First-principles data

compound	space group	system	theory	remark	result
PbAl2ZrO6	P-3m1	-	GGA-PBEsol	-	elastic Debye temperature 451.5 K
Mg3ScZr2	C2/m	Sc_Zr[0] (next to 5 Mg, 1 Sc and 6 Zr), 36-atom cell, from the pure elements	WC	doubtful: it includes the strain energy of another functional's geometry	defect formation energy -0.06 eV
lithium orthotantalate (Li3TaO4)	C2/m	v_O[0] (next to 5 Li and 1 Ta), 48-atom cell	optB88-vdW	-	net spin moment of the cell 0.001 μB; largest spin moment on one atom 0.000 μB
FePt2Cu	Pmmm	Ni substituting for Fe, 1 in 8	MACE-MPA-0 (machine-learned potential)	-	substitution energy 0.21 eV
Zr6MnS2	P31m	Ar_i[0], 27-atom cell	HISS	-	largest spin moment on one atom 3.437 μB
SrAgBi	R-3m	(11-20) surface, 10.0 Å film	optPBE-vdW	doubtful: it includes the strain energy of another functional's geometry	surface energy 0.63 J/m2
TiWO5	Cm	(010) surface, 5.7 Å film	PET-OMat-S (machine-learned potential)	-	surface energy 0.66 J/m2
TaW2Mo	P4/mmm	-	optB88-vdW	-	density of states within about 0.4 eV of the Fermi level 0.449 states/eV per atom